CuGeO3 (P21/c) was studied in DFT (r2SCAN), where its MFA critical temperature Tc equals 16 K and its ΘCW equals -5.9 K.

Within r2SCAN shifted to the HSE06 gap, TlCu2TaS4 (Ama2) is found to have a photon energy hν at the 1 per micron onset of direct absorption of 2.91 eV, a theoretical excess of the optical onset over the energy gap of 0.16 eV, a photon energy hν at the 10 per micron onset of direct absorption of 3.31 eV, a direct contribution to the absorption coefficient at 589 nm of 0.00 per μm and an ideal PCE at 0.5 μm absorber thickness (direct transitions only) of 5.7 %.

KPb2Cl5 (P21/c) was studied in r2SCAN+rVV10, where its nearest-neighbour bond length d(Pb–Cl) equals 2.84 Å and its nearest-neighbour bond length d(K–Cl) equals 3.15 Å.

Within DFT (r2SCAN), ZnPt3La3 (Cmcm, No. 63) is found to have an absorption cross section per particle volume (C_abs/V) for a small sphere immersed in water, 400 to 700 nm of 22 μm²/μm³ and an absorption cross section per particle volume (C_abs/V) for a small sphere immersed in water, 700 to 1350 nm of 4.9 μm²/μm³.